r²SCAN+U and HSE06 run on A-site-ordered perovskite LaMn3Cr4O12 finished: highest polar longitudinal frequency = 722 cm-1
r²SCAN+U and HSE06 run on tetragonal Ca6MoO8 [I4/mmm, No. 139] finished: highest polar longitudinal frequency = 619 cm-1
r2SCAN run on monoclinic CaZnTi2O6 [C2/c, No. 15] finished: highest polar longitudinal frequency = 891 cm-1
r2SCAN run on orthorhombic SbO(AsO4) [P212121, No. 19] finished: highest polar longitudinal frequency = 959 cm-1
r2SCAN run on BiInTeO6 [P-31c] finished: highest polar longitudinal frequency = 687 cm-1
r2SCAN run on tetragonal PbPdF4 [I4/mcm, No. 140] finished: highest polar longitudinal frequency = 543 cm-1
r²SCAN and HSE06 run on monoclinic Cr2VSe4 [C2/m, No. 12] finished: highest polar longitudinal frequency = 296 cm-1
r²SCAN+U and HSE06 run on MnAlW2O8 [Pc] finished: highest polar longitudinal frequency = 878 cm-1